First-principles data

* MoW₂Ti₂Ta [Amm2]: PET-OMAD-S (machine-learned potential) modulus of rigidity (Hill average) 53.28 GPa, aggregate Young's modulus Y (VRH) 146.2 GPa, νH 0.372, longitudinal sound speed in the polycrystalline material 4.516 km/s, S-wave velocity of the polycrystalline material 2.038 km/s, ΘD (elastic) 271.7 K
* Ga₂InSc₆S₃ [C2/m]: MACE-MPA-0 (machine-learned potential) modulus of rigidity (Hill average) 45.27 GPa, aggregate Young's modulus Y (VRH) 115.5 GPa, ω_max(Γ) of the simulation cell 335.1 cm-1, mixing energy relative to Sc₂InS and Sc₂GaS in the R3̄m structure 17.34 meV atom⁻¹, νH 0.276, longitudinal sound speed in the polycrystalline material 5.825 km/s
* MgBaS₂O₈ [R3̄]: DFT-PBEsol modulus of rigidity (Hill average) 34.93 GPa, aggregate Young's modulus Y (VRH) 86.55 GPa, second-order elastic constant C11 117.3 GPa, second-order elastic constant C12 30.86 GPa, second-order elastic constant C13 37.52 GPa
* Ag2CdSiSe2S2 [Pc]: PET-OMat-S (machine-learned potential) modulus of rigidity (Hill average) 15.43 GPa, aggregate Young's modulus Y (VRH) 42.02 GPa, ω_max(Γ) of the simulation cell 478.8 cm-1, mixing energy relative to Ag₂CdSiS₄ and Ag₂CdSiSe₄ in the Pmn21 structure 1.364 meV atom⁻¹, νH 0.362, longitudinal sound speed in the polycrystalline material 3.820 km/s
* GaLaOSeS [P2₁/m]: DFT-HSE06 modulus of rigidity (Hill average) 36.20 GPa, aggregate Young's modulus Y (VRH) 94.04 GPa, ω_max(Γ) of the simulation cell 689.8 cm-1, mixing energy relative to LaGaOS₂ and LaGaOSe₂ in the Pbcm structure 7.842 meV atom⁻¹, νH 0.299, longitudinal sound speed in the polycrystalline material 4.684 km/s
* GeInSbSe [P3m1]: DFT (LDA) modulus of rigidity (Hill average) 19.72 GPa, aggregate Young's modulus Y (VRH) 49.79 GPa, second-order elastic constant C11 86.36 GPa, second-order elastic constant C12 26.28 GPa, second-order elastic constant C13 24.79 GPa, second-order elastic constant C33 31.36 GPa
* Rb4HClBr2 [P2/m]: SevenNet-0 (machine-learned potential) modulus of rigidity (Hill average) 6.25 GPa, aggregate Young's modulus Y (VRH) 16.02 GPa, νH 0.281, longitudinal sound speed in the polycrystalline material 2.687 km/s, S-wave velocity of the polycrystalline material 1.482 km/s, ΘD (elastic) 144.7 K
* B₆P₂AsSb₃ [P3m1]: DFT-PBEsol modulus of rigidity (Hill average) 100.9 GPa, aggregate Young's modulus Y (VRH) 238.3 GPa, second-order elastic constant C11 261.4 GPa, second-order elastic constant C12 63.07 GPa, second-order elastic constant C13 41.30 GPa, second-order elastic constant C33 307.8 GPa
* In4AlSb3As2 [Imm2]: SevenNet-0 (machine-learned potential) modulus of rigidity (Hill average) 13.91 GPa, aggregate Young's modulus Y (VRH) 37.55 GPa, νH 0.349, estimated Vickers hardness (empirical correlation) 2.101 GPa, longitudinal sound speed in the polycrystalline material 3.426 km/s, S-wave velocity of the polycrystalline material 1.648 km/s
* Ag₅Ni₂ [C2/m]: PET-OMat-S (machine-learned potential) modulus of rigidity (Hill average) 27.65 GPa, aggregate Young's modulus Y (VRH) 76.38 GPa, νH 0.381, longitudinal sound speed in the polycrystalline material 3.809 km/s, S-wave velocity of the polycrystalline material 1.669 km/s, ΘD (elastic) 224.1 K
* K2Cd2SSe2 [C2/m]: DFT-PBEsol modulus of rigidity (Hill average) 8.11 GPa, aggregate Young's modulus Y (VRH) 21.56 GPa, νH 0.329, longitudinal sound speed in the polycrystalline material 2.811 km/s, S-wave velocity of the polycrystalline material 1.419 km/s
* Zn₂ScGe [P4/mmm]: PET-MAD-S 1.6 (machine-learned potential) modulus of rigidity (Hill average) 43.41 GPa, aggregate Young's modulus Y (VRH) 111.7 GPa, second-order elastic constant C11 151.6 GPa, second-order elastic constant C12 78.41 GPa, second-order elastic constant C13 53.78 GPa, second-order elastic constant C33 120.9 GPa
* Au₂Ni₄MnMgN₂ [I4/mmm]: DFT-HSE06 (remark: not the ground state; doubtful) modulus of rigidity (Hill average) 71.15 GPa, aggregate Young's modulus Y (VRH) 184.8 GPa, ω_max(Γ) of the simulation cell 653.4 cm-1, mixing energy relative to MgNi₂AuN and MnNi₂AuN in the P4/mmm structure -38.16 meV atom⁻¹, νH 0.299, longitudinal sound speed in the polycrystalline material 4.951 km/s
* Ca2HfZr3Ir4 [C222]: PET-OMAD-S (machine-learned potential) modulus of rigidity (Hill average) 36.02 GPa, aggregate Young's modulus Y (VRH) 98.54 GPa, ω_max(Γ) of the simulation cell 270.1 cm-1, mixing energy relative to CaHf₂Ir₂ and CaZr₂Ir₂ in the I4/mmm structure 0.436 meV atom⁻¹, νH 0.368, longitudinal sound speed in the polycrystalline material 4.168 km/s
* Al₄Mg [I4/m]: MACE-MPA-0 (machine-learned potential) modulus of rigidity (Hill average) 25.88 GPa, aggregate Young's modulus Y (VRH) 69.36 GPa, second-order elastic constant C11 104.1 GPa, second-order elastic constant C12 52.69 GPa, second-order elastic constant C13 58.55 GPa, second-order elastic constant C33 102.6 GPa
* RbNa₂PS₄ [I4̄2m]: PET-OMat-S (machine-learned potential) modulus of rigidity (Hill average) 10.12 GPa, aggregate Young's modulus Y (VRH) 26.25 GPa, second-order elastic constant C11 45.80 GPa, second-order elastic constant C12 15.32 GPa, second-order elastic constant C13 14.06 GPa, second-order elastic constant C33 24.81 GPa
* Ta2VPt [P4/mmm]: MACE-MPA-0 (machine-learned potential) modulus of rigidity (Hill average) 59.95 GPa, aggregate Young's modulus Y (VRH) 164.1 GPa, second-order elastic constant C11 260.4 GPa, second-order elastic constant C12 167.7 GPa, second-order elastic constant C13 183.0 GPa, second-order elastic constant C33 298.6 GPa
* Ag₃Ti [P6₃/mmc]: EAM (force field) modulus of rigidity (Hill average) 32.19 GPa, aggregate Young's modulus Y (VRH) 87.97 GPa, second-order elastic constant C11 155.6 GPa, second-order elastic constant C12 96.81 GPa, second-order elastic constant C13 72.68 GPa, second-order elastic constant C33 192.9 GPa
* CdCa₂Se₂F₂ [P4̄m2]: DFT-PBEsol modulus of rigidity (Hill average) 29.25 GPa, aggregate Young's modulus Y (VRH) 75.62 GPa, second-order elastic constant C11 116.9 GPa, second-order elastic constant C12 26.00 GPa, second-order elastic constant C13 41.32 GPa
* FeB-type hafnium monosilicide [Pnma]: PET-OMAD-S (machine-learned potential) modulus of rigidity (Hill average) 84.92 GPa, aggregate Young's modulus Y (VRH) 212.8 GPa, νH 0.253, longitudinal sound speed in the polycrystalline material 5.007 km/s, S-wave velocity of the polycrystalline material 2.878 km/s, ΘD (elastic) 372.1 K
* PtCoGe₂Si₂ [R3̄m]: PET-OMat-S (machine-learned potential) modulus of rigidity (Hill average) 32.10 GPa, aggregate Young's modulus Y (VRH) 88.85 GPa, second-order elastic constant C11 168.2 GPa, second-order elastic constant C12 100.1 GPa, second-order elastic constant C13 110.9 GPa, second-order elastic constant C33 169.2 GPa
* calcite-type gallium orthoborate: DFT-r2SCAN modulus of rigidity (Hill average) 117.5 GPa, aggregate Young's modulus Y (VRH) 297.9 GPa, second-order elastic constant C11 456.1 GPa, second-order elastic constant C12 162.5 GPa, second-order elastic constant C13 114.3 GPa, second-order elastic constant C33 288.5 GPa
* Ni₂DyO₆ [P3̄1m]: CHGNet 0.3.0 (machine-learned potential) modulus of rigidity (Hill average) 41.54 GPa, aggregate Young's modulus Y (VRH) 111.1 GPa, second-order elastic constant C11 160.7 GPa, second-order elastic constant C12 100.8 GPa, second-order elastic constant C13 83.84 GPa, second-order elastic constant C33 165.0 GPa
* AlGa₃N₂P₂ [P3m1]: PET-OMat-S (machine-learned potential) modulus of rigidity (Hill average) 54.73 GPa, aggregate Young's modulus Y (VRH) 138.4 GPa, second-order elastic constant C11 166.4 GPa, second-order elastic constant C12 56.46 GPa, second-order elastic constant C13 51.88 GPa, second-order elastic constant C33 237.4 GPa